DFT results

Within r2SCAN+rVV10, CsIn2AcI6 (space group R3) is found to have an occupation n_5p per Cs atom of 6.0, a normalized first moment of the occupied Cs 5p projected density of states about the VBM of -8.52 eV, an occupation n_5s per In atom of 1.9, a normalized first moment of the occupied In 5s projected density of states about the VBM of -2.96 eV, an occupation n_5p per In atom of 1.0 and an occupation n_6d per Ac atom of 1.7. Within r2SCAN, hexagonal ScZrN (scandium zirconium nitride) (space group #187) is found to have an occupation n_3d per Sc atom of 1.6, a centre of gravity of the occupied Sc 3d states with respect to the Fermi energy of -2.64 eV, an occupation n_4d per Zr atom of 2.9, a centre of gravity of the occupied Zr 4d states with respect to the Fermi energy of -1.82 eV, an occupation n_2p per N atom of 4.1 and a centre of gravity of the occupied N 2p states with respect to the Fermi energy of -4.54 eV. high-pressure clinoenstatite (magnesium metasilicate) (space group #15) was studied in r2SCAN, where its occupation n_3p per Si atom equals 0.9, its normalized first moment of the occupied Si 3p projected density of states about the VBM equals -4.62 eV, its occupation n_2p per O atom equals 5.3 and its normalized first moment of the occupied O 2p projected density of states about the VBM equals -2.81 eV. monoclinic KBi(NO$_{3}$)Cl$_{3}$ (space group #14) was studied in r2SCAN, where its occupation n_2p per N atom equals 1.8, its normalized first moment of the occupied N 2p projected density of states about the VBM equals -7.71 eV, its occupation n_3p per Cl atom equals 5.5, its normalized first moment of the occupied Cl 3p projected density of states about the VBM equals -1.20 eV, its occupation n_2p per O atom equals 4.5 and its normalized first moment of the occupied O 2p projected density of states about the VBM equals -3.14 eV. SrLaAu4 (space group Immm) was studied in r2SCAN, where its occupation n_5d per La atom equals 2.2, its centre of gravity of the occupied La 5d states with respect to the Fermi energy equals -2.87 eV, its occupation n_4f per La atom equals 0.2, its centre of gravity of the occupied La 4f states with respect to the Fermi energy equals -2.45 eV, its occupation n_5d per Au atom equals 9.7 and its centre of gravity of the occupied Au 5d states with respect to the Fermi energy equals -4.62 eV. orthorhombic neptunium triiodide (NpI$_{3}$) (space group #63) was studied in r2SCAN+rVV10, where its occupation n_6d per Np atom equals 1.9, its occupation n_5f per Np atom equals 4.2, its normalized first moment of the occupied Np 5f projected density of states about the VBM equals -0.50 eV, its occupation n_5p per I atom equals 5.2 and its normalized first moment of the occupied I 5p projected density of states about the VBM equals -2.46 eV. orthorhombic intermetallic Ca$_{6}$Zn$_{5}$Sn (space group #71) was studied in r2SCAN, where its occupation n_3d per Zn atom equals 10, its centre of gravity of the occupied Zn 3d states with respect to the Fermi energy equals -7.21 eV, its occupation n_5s per Sn atom equals 1.8, its centre of gravity of the occupied Sn 5s states with respect to the Fermi energy equals -7.15 eV, its occupation n_5p per Sn atom equals 4.3 and its centre of gravity of the occupied Sn 5p states with respect to the Fermi energy equals -1.70 eV. Within r2SCAN+rVV10, NaSCN·2H2O (space group P-1) is found to have an occupation n_2p per C atom of 2.1, a normalized first moment of the occupied C 2p projected density of states about the VBM of -3.68 eV, an occupation n_2p per O atom of 5.0, a normalized first moment of the occupied O 2p projected density of states about the VBM of -4.10 eV, an occupation n_2p per N atom of 3.7 and a normalized first moment of the occupied N 2p projected density of states about the VBM of -2.87 eV. Within r2SCAN, tetragonal intermetallic Y$_{3}$Co$_{2}$Ga (space group #123) is found to have an occupation n_4p per Ga atom of 2.3 and a centre of gravity of the occupied Ga 4p states with respect to the Fermi energy of -1.84 eV. Within r2SCAN+rVV10, C6H6CdN8O4 (space group C2/c) is found to have an occupation n_2p per N atom of 3.2, a normalized first moment of the occupied N 2p projected density of states about the VBM of -4.57 eV, an occupation n_1s per H atom of 0.7 and a normalized first moment of the occupied H 1s projected density of states about the VBM of -5.86 eV. orthorhombic CuCr$_{2}$WO$_{8}$ (copper chromium tungsten oxide) (space group #65) was studied in r2SCAN+U, where its occupation n_3d per Cu atom equals 9.1, its centre of gravity of the occupied Cu 3d states with respect to the Fermi energy equals -4.21 eV, its occupation n_3d per Cr atom equals 4.0, its centre of gravity of the occupied Cr 3d states with respect to the Fermi energy equals -3.33 eV, its occupation n_5d per W atom equals 2.9 and its centre of gravity of the occupied W 5d states with respect to the Fermi energy equals -5.51 eV. Within r2SCAN, orthorhombic TiNbP (titanium niobium phosphide) (space group #62) is found to have an occupation n_3d per Ti atom of 2.9, a centre of gravity of the occupied Ti 3d states with respect to the Fermi energy of -2.06 eV, an occupation n_4d per Nb atom of 4.5, a centre of gravity of the occupied Nb 4d states with respect to the Fermi energy of -2.78 eV, an occupation n_3p per P atom of 3.7 and a centre of gravity of the occupied P 3p states with respect to the Fermi energy of -4.76 eV.